Simulation summary

[hybrid DFT (HSE06)] K3NbTeS3 (space group Pm): calculated Eg^dir = 2.47 eV